We ran DFT-HSE06 on cubic CoFe7 intermetallic (space group Fm-3m) (remark: doubtful) and found that its V/N is 13 Å³/atom.

When rhombohedral Sc2C3N6 (space group R-3c) (at 5 GPa) is calculated with DFT-r2SCAN, the V/N is 13 Å³/atom.

We ran DFT-r2SCAN on Ca2CoCuO4 (space group Immm) (Immm order with 50% unlike pairs) and found that its density of states N(E) averaged over approximately EF ± 0.4 eV is 0.320 states/eV per atom, its spin polarization P close to the Fermi level is -67.90 % and its largest single-site spin moment (m_max) is 2.601 μB.

When Mg2MnTeO6 (space group P1) (spins parallel) is calculated with DFT-PBEsol, the a is 5.203 Å, the cell parameter along the b axis is 5.203 Å, the length of lattice vector c is 5.556 Å, the crystallographic density Dx is 4.958 g/cm³ and the avg. NN distance rNN is 1.985 Å.

When tetragonal Ag6CdGa intermetallic (space group P4/mmm) (constrained to the Ag6ZnGa lattice) is calculated with DFT-r2SCAN, the compression modulus is 123 GPa.

When cubic AlYAu2 intermetallic (space group Fm-3m) is calculated with PET-OMAD-S (machine-learned potential), the elastic constant C11 is 125.8 GPa, the elastic constant C12 is 95.21 GPa and the elastic constant C44 is -8.20 GPa.

When tetragonal titanium molybdenum germanide Ti2MoGe2 (space group P4/mbm) is calculated with rMS-RPBEl, the density of states N(E) averaged over approximately EF ± 0.2 eV is 0.377 states/eV per atom.

We ran DFT-HSE06 on tetragonal CoPtNi2Al4 intermetallic (space group I4mm) and found that its lowest q = 0 optical phonon frequency ν_opt (minus sign if imaginary) is 116.6 1/cm.